First-principles data

r2SCAN molecular dynamics gives the recoil ejection of TiCl3 from the surface of TiN(100) with 3 Cl substituted for each N at 5.6 per nm², from the bare surface (single trajectory, 0.7788 eV kick to the whole TiCl₃ group along the outward normal (2 Ti-Cl surface bonds, Ti 1.39 Å below the topmost atom), 0.71 nm² cell at 0 K, fragment taken as the kicked atoms with the ligands they carried, less any lost on the way) (remark: may be off, as the trajectory didn't conserve energy well) a peak retarding force on the leaving fragment of 1.57 eV/Å and a rise of the departing fragment at the greatest force of 0.36 Å.
r2SCAN molecular dynamics predicts that the recoil ejection of HfF from the surface of rearranged form of amorphous HfO2 with F, then modified (added HF: 1.7 per nm²) (HfF launched outward along the surface normal with 12.23 eV, all its atoms at one velocity, 4 Hf-F and 1 Hf-O surface bonds, Hf 1.84 Å below the highest atom, 1.19 nm² cell at 0 K, single run, the outgoing fragment being the kicked atoms with any ligands still hanging on, minus any that broke away) (remark: may be off, as the trajectory didn't conserve energy well; a learned potential made the glass) has a peak retarding force on the leaving fragment of 8.60 eV/Å and a rise of the departing fragment at the greatest force of 1.01 Å.
r2SCAN molecular dynamics predicts that the recoil ejection of AlF from the surface of fluorinated α-Al2O3(0001), with 15.3 bridging F per nm², then modified (O replaced by 2 F: 2.2 per nm²) (single trajectory, 13.36 eV kick to the whole AlF group along the outward normal (4 Al-F surface bonds, Al 1.34 Å below the topmost atom), 1.37 nm² cell at 0 K, fragment taken as the kicked atoms with the ligands they carried, less any lost on the way) has a peak retarding force on the leaving fragment of 5.56 eV/Å and a rise of the departing fragment at the greatest force of 1.11 Å.
r2SCAN molecular dynamics predicts that the recoil ejection of InF from the surface of initially bare amorphous InGaZnO₄, then with 3.4 HF per nm² added (single trajectory, 13.99 eV kick to the whole InF group along the outward normal (4 In-O surface bonds, In 1.92 Å below the topmost atom), 1.16 nm² cell at 0 K, fragment taken as the kicked atoms with the ligands they carried, less any lost on the way) (remark: a learned potential made the glass) has a peak retarding force on the leaving fragment of 4.47 eV/Å and a rise of the departing fragment at the greatest force of 2.26 Å.
r2SCAN molecular dynamics predicts that the recoil ejection of F from the surface of Si(100)-(2×1), with one H on each dimer atom, then modified (added HF: 3.4 per nm²) (kick along the outward normal to the F atom, which has 1 F-Si bond to the surface and is outermost, 1.18 nm² cell at 0 K, one trajectory after a recoil of 5.929 eV, the departing fragment being the kicked atoms with any ligands that hung on them, less any that have broken away) (remark: may be off, as the trajectory didn't conserve energy well) has a peak retarding force on the leaving fragment of 4.55 eV/Å and a rise of the departing fragment at the greatest force of 1.64 Å.